Computed values

DFT (PBEsol) gives the tetragonal Li4N2Sr(110) surface in I41/amd (d_slab = 4.0 Å) an average nearest-neighbor distance ⟨dNN⟩ of 1.984 Å, a film thickness (nucleus to nucleus) of 3.193 Å and a minimum interatomic distance of 1.807 Å. DFT (PBE) gives the (110) surface of zinc-blende InP in F-43m (8.4 Å film) an average nearest-neighbor distance ⟨dNN⟩ of 2.554 Å, a film thickness (nucleus to nucleus) of 6.803 Å and a minimum interatomic distance of 2.544 Å. DFT (PBEsol) predicts that the D023 Al3Zr(100) surface in I4/mmm (d_slab = 10.0 Å) has an average nearest-neighbor distance ⟨dNN⟩ of 2.813 Å, a film thickness (nucleus to nucleus) of 8.323 Å and a minimum interatomic distance of 2.778 Å. DFT (PBEsol) predicts that the hexagonal ordered Hf0.5Zr0.5N(11-20) surface in P-6m2 (d_slab = 6.3 Å) has an average nearest-neighbor distance ⟨dNN⟩ of 2.125 Å, a film thickness (nucleus to nucleus) of 4.702 Å and a minimum interatomic distance of 2.061 Å. DFT (PBE) predicts that the orthorhombic ordered MnGa0.5Al0.5(110) surface in Pmmm (d_slab = 6.5 Å) has an average nearest-neighbor distance ⟨dNN⟩ of 2.617 Å, a film thickness (nucleus to nucleus) of 4.738 Å and a minimum interatomic distance of 2.600 Å. DFT (PBEsol) predicts that the rhombohedral CdPb(11-20) surface in R-3m (d_slab = 11.8 Å) has an average nearest-neighbor distance ⟨dNN⟩ of 3.133 Å, a film thickness (nucleus to nucleus) of 10.15 Å and a minimum interatomic distance of 3.038 Å. DFT (PBE) gives the tetragonal ordered Sn0.5Si0.5C(110) surface in I-42d (d_slab = 6.7 Å) an average nearest-neighbor distance ⟨dNN⟩ of 1.914 Å, a film thickness (nucleus to nucleus) of 5.465 Å and a minimum interatomic distance of 1.801 Å. rev-vdW-DF2 predicts that a two-dimensional crystal of orthorhombic ordered GeS0.5Se0.5 in Pmc21 (1L) has an average nearest-neighbor distance ⟨dNN⟩ of 2.471 Å, an out-of-plane distance between the outermost atoms of 2.651 Å, a unit-cell parameter a of 3.842 Å and a cell parameter along the b axis of 8.476 Å.